| crystal | symmetry | case | functional | remark | result |
|---|---|---|---|---|---|
| Pd2Ba2Si3Ge3 | C2 | - | hybrid DFT (HSE06) | - | DOS near E_F (about ±0.4 eV) 0.297 states/eV per atom; Γ-point frequency of the computational cell's topmost phonon branch 304.0 cm-1; formation energy referenced to the I4mm phases of BaPdSi3 and BaPdGe3 7.949 meV per atom |
| ZrHf4N4 | I4/m | - | DFT (PBEsol) | - | single-crystal elastic constant C33 434.1 GPa; single-crystal elastic constant C44 110.6 GPa; ν (Hill average) 0.271; longitudinal sound velocity v_l (polycrystalline) 5.753 km s⁻¹; polycrystalline shear wave velocity 3.226 km s⁻¹; elastic Debye temperature θ_D 457.5 K |
| Ge4S5Se3 | Pm | - | OFR2 | doubtful: it includes the strain energy of another functional's geometry | formation energy per atom -0.24 eV/atom |
| Rb2NbCl3F | Immm | - | DFT (PBEsol) | doubtful: two programs disagree under PBEsol | atomic volume 24.5 Å³/atom |
| Ta4Au | Fmmm | - | hybrid DFT (HSE06) | - | incompressibility 199 GPa |
| Al4Pt2MoTa | Pmmm | - | DFT (r2SCAN) | - | calculated E_g 0.00 eV |
| Cs2NaNbSe4 | I-42m | - | DFT (r2SCAN) | - | lattice parameter along the a axis 8.749 angstrom; unit-cell parameter c 7.441 angstrom; ρ 4.067 g/cc; avg. NN distance r_NN 2.785 angstrom |
| CaCu2GeS4 | I222 | - | DFT (PBEsol) | - | polycrystalline shear wave velocity 2.012 km s⁻¹; elastic Debye temperature θ_D 249.7 K |
| RbIBr2 | R-3m | - | PBEsol+D4 | - | minimum optical phonon frequency ω_min at the Γ point (imaginary modes negative) 37.20 cm-1; direction-averaged optical dielectric constant 4.131; directionally averaged long-wavelength refractive index 2.032; double refraction (n_e − n_o) 0.661 |
| InMg2Rh3 | P4/mmm | - | DFT (LDA) | - | calculated E_g 0.00 eV |
| layered hexagonal MoMgN2 | - | +1% axial strain in the [0001] direction | DFT (r2SCAN) | - | ΔE vs. the undeformed cell 1.592 meV per atom; longitudinal stress in uniaxial tension (+) or compression (−) 5.259 GPa |
| Ba2CaNbO6 | C2/m | - | DFT (r2SCAN) | - | atomic volume 15.4 Å³/atom |
| MgBaO2 | P3121 | - | DFT (PBEsol) | - | static ε_r 13.1 |
| CdMg3STe3 | R3m | - | r2SCAN+D3(BJ)-ATM | - | atomic volume 30.7 Å³/atom |
| Co2Mo | Fd-3m | - | SevenNet-0 (machine-learned potential) | - | incompressibility 266 GPa |
| SnTa | P213 | - | DFT (r2SCAN) | - | ν (Hill average) 0.370; longitudinal sound velocity v_l (polycrystalline) 4.154 km s⁻¹; polycrystalline shear wave velocity 1.889 km s⁻¹; elastic Debye temperature θ_D 233.8 K |